| compound | space group | method | result |
|---|---|---|---|
| orthorhombic Ca2ThTe4 | No. 65 | r2SCAN meta-GGA | density ρ 5.23 g/cm3; energy relative to the most stable decomposition products 13 meV atom⁻¹; cohesion energy 4.44 eV per atom |
| orthorhombic HfNb3S2 | No. 51 | r2SCAN meta-GGA | density ρ 7.90 g/cm3; cohesion energy 6.19 eV per atom; density of states at the Fermi energy 0.424 per eV per atom |